Task: estimate the r²SCAN-D4//ωB97X-D3(BJ) result for the gas-phase dissociative electron attachment e⁻ + MgCl(NEt2) → MgCl + NEt2⁻ (remark: not checked against measurements).
Answer: thermochemical threshold at 0 K 2.15 eV

Q: What does B2GP-PLYP-D3(BJ)//ωB97X-D3(BJ) give for the dissociative attachment of a free electron to TaO2Cl (gas phase, products TaOCl⁻ and O) (remark: not checked against measurements)?
A: The thermochemical threshold at 0 K is 5.26 eV.